Computed values

According to r²SCAN, brittle cleavage parallel to the (210) crystallographic plane of Cu [Fm-3m, No. 225] (cleaved between atomic layers spaced 0.80 Å apart) has a decohesion energy without relaxation at a separation of 0.15 Å beyond the equilibrium interplanar spacing of 0.099 J m-2, a decohesion energy without relaxation at a separation of 0.3 Å beyond the equilibrium interplanar spacing of 0.337 J m-2, a decohesion energy without relaxation at a separation of 0.45 Å beyond the equilibrium interplanar spacing of 0.646 J m-2, a decohesion energy without relaxation at a separation of 0.6 Å beyond the equilibrium interplanar spacing of 0.983 J m-2, a decohesion energy without relaxation at a separation of 0.8 Å beyond the equilibrium interplanar spacing of 1.432 J m-2 and a decohesion energy without relaxation at a separation of 1.05 Å beyond the equilibrium interplanar spacing of 1.952 J m-2.
According to r²SCAN, (111) cleavage with H occupying interstitial sites on the fracture plane in Si [Fd-3m, No. 227] (Γ_H = 1.95 nm⁻² (1 per 4 primitive 2D cells), cell charge q = 0, cleaved between atomic planes spaced by 2.36 Å) (remark: may be of another magnetic state) has a decohesion energy without relaxation at a separation of 2.2 Å beyond the equilibrium interplanar spacing of 2.388 J m-2 and an ideal work of separation (rigid, fully separated) of 2.494 J m-2.
At the GGA-PBEsol level, brittle cleavage along a (0001) sheet of Ni solutes occupying Co lattice sites in Co [P63/mmc, No. 194] (Γ_Ni = 4.78 nm⁻² (1 per 4 primitive 2D cells), cell charge q = 0, cleaved between atomic planes spaced by 1.98 Å) shows a decohesion energy without relaxation at a separation of 0.25 Å beyond the equilibrium interplanar spacing of 0.432 J m-2, a decohesion energy without relaxation at a separation of 0.45 Å beyond the equilibrium interplanar spacing of 1.097 J m-2, a decohesion energy without relaxation at a separation of 0.53 Å beyond the equilibrium interplanar spacing of 1.386 J m-2, a decohesion energy without relaxation at a separation of 0.65 Å beyond the equilibrium interplanar spacing of 1.817 J m-2, a decohesion energy without relaxation at a separation of 0.9 Å beyond the equilibrium interplanar spacing of 2.642 J m-2 and a decohesion energy without relaxation at a separation of 1.4 Å beyond the equilibrium interplanar spacing of 3.845 J m-2.
At the r²SCAN level, brittle cleavage parallel to the (211) crystallographic plane of AlRu [Pm-3m, No. 221] (cleaved between atomic layers 1.22 Å apart, each surface terminated by both Ru and Al) (remark: r2SCAN probably overstates the clean faces' magnetism) shows a decohesion energy without relaxation at a separation of 1.4 Å beyond the equilibrium interplanar spacing of 3.865 J m-2, a decohesion energy without relaxation at a separation of 1.9 Å beyond the equilibrium interplanar spacing of 4.701 J m-2, a decohesion energy without relaxation at a separation of 2.6 Å beyond the equilibrium interplanar spacing of 5.306 J m-2, a decohesion energy without relaxation at a separation of 3.6 Å beyond the equilibrium interplanar spacing of 5.600 J m-2 and an ideal work of separation (rigid, fully separated) of 5.694 J m-2.
According to r²SCAN, brittle cleavage parallel to the (10-11) crystallographic plane of SiC [P63mc, No. 186] (4H polytype, cleaved between atomic layers 0.48 Å apart, giving one Si-terminated and one C-terminated surface) (remark: may depend on the slab's thickness) has an ideal work of separation (rigid, fully separated) of 8.263 J m-2.
According to r²SCAN, brittle cleavage parallel to the (111) crystallographic plane of Al [Fm-3m, No. 225] (cleaved between atomic layers spaced 2.30 Å apart) has a decohesion energy without relaxation at a separation of 1.05 Å beyond the equilibrium interplanar spacing of 1.123 J m-2, a decohesion energy without relaxation at a separation of 1.4 Å beyond the equilibrium interplanar spacing of 1.377 J m-2, a decohesion energy without relaxation at a separation of 1.9 Å beyond the equilibrium interplanar spacing of 1.600 J m-2, a decohesion energy without relaxation at a separation of 2.6 Å beyond the equilibrium interplanar spacing of 1.766 J m-2, a decohesion energy without relaxation at a separation of 3.6 Å beyond the equilibrium interplanar spacing of 1.858 J m-2 and an ideal work of separation (rigid, fully separated) of 1.888 J m-2.